First-principles data

Task: estimate the r2SCAN result for dilute-limit Sc incorporation in NbGa₃ in I4/mmm.
Answer: heat of solution of scandium on the niobium sublattice -1.82 eV, heat of solution of scandium on the niobium sublattice at the solubility limit 0.23 eV, change in supercell volume on replacing one niobium atom with scandium 4.4 Å³ and solute–vacancy binding energy of Sc substituting for Nb -0.16 eV